ωB97X-D3(BJ) run on gas-phase reaction Si(OCH3)3(CH2CH2CH3) + Si(NH2)4 → Si(NH2)(OCH3)2(CH2CH2CH3) + Si(NH2)3(OCH3), second reactant: a molecular model of an amino group; surface modeled: silicon nitride finished: Si-O distance (reacting bond in the first reactant) = 1.64 Å, Si-O Mayer bond order (reacting bond in the first reactant) = 1.21, Hirshfeld charge on the Si in the first reactant = 0.51 e, Si-N distance (reacting bond in the second reactant) = 1.72 Å, Si-N Mayer bond order (reacting bond in the second reactant) = 1.18, Hirshfeld charge on the Si in the second reactant = 0.46 e
B3LYP-D4/C-PCM run on first transition state in the aqueous cleavage of the Si-O bond of SiH3-OSiH3 (a cluster model of hydrogen silsesquioxane) by HF, 3 further explicit waters, etchant at 1 mol/L, associative path; at this point: Si-F forms and 2 H transfers finished: Si-O distance (bond to the leaving group) = 1.792 Å, magnitude of the imaginary frequency = 525 cm-1, Si-F distance (forming bond) = 1.898 Å, angle between the forming bond and the bond to the leaving group = 175 degrees